First-principles data

As on Ga's site with added H near the interface of Al2O3 on As-terminated In0.5Ga0.5As(001), 5.5 Å deep in In$_{0.5}$Ga$_{0.5}$As, interface 1, top As-terminated In$_{0.5}$Ga$_{0.5}$As(001)/Al$_{2}$O$_{3}$ interface by DFT-r2SCAN (remark: one site in one model; the passivant doesn't stay bonded at the defect; not checked against measurements) → E$_{bind}$(H) referenced to H interstitial 9.1 Å deep in In$_{0.5}$Ga$_{0.5}$As, E$_{F}$ at valence-band maximum of In$_{0.5}$Ga$_{0.5}$As, positive for binding 0.57 eV, energy gained by moving H from an interstitial site 9.1 Å into In$_{0.5}$Ga$_{0.5}$As to the bound site, E$_{F}$ at the gap centre of In$_{0.5}$Ga$_{0.5}$As 0.60 eV, binding energy (positive if bound) relative to interstitial H 9.1 Å into the In$_{0.5}$Ga$_{0.5}$As, Fermi level at the CBM of In$_{0.5}$Ga$_{0.5}$As 0.60 eV